DFT results

| compound | symmetry | case | theory | remark | result |
|---|---|---|---|---|---|
| HfO2 | Pca21 | Sc on Hf's site next to a vacancy of O, charge +2, spin 1/2, on the O site with 3 Hf at a mean 2.10 Å, about C1 symmetry, nucleus: Hf with 7 O at 2.03 to 2.24 Å, 2.24 Å from the atom with the most spin | DD-PBE0 on HSE06 geometries | the electron may be partly the host's own; the isotropic part lacks core polarization | isotropic hyperfine coupling constant of ¹⁷⁷Hf -15.4 MHz; dipolar ¹⁷⁷Hf hyperfine coupling constant T (A∥ = a_iso + 2T) -0.63 MHz |
| β-Si3N4(0001) with 6.0 NH2 and 6.0 NH per nm², after adding 2.7 HCl per nm² | - | one impact of a neutral 25 eV Ar atom, incident along the normal, on a line that passes 1.67 Å from Cl 1.9 Å above the top and 1.51 Å from H 0.5 Å above the top, slab at 0 K, at the moment of the greatest force on the projectile | r2SCAN+rVV10 on r2SCAN geometries | not checked against measurements; one trajectory, not a mean | P.E. w.r.t. the resting slab and a non-interacting projectile 8.85 eV |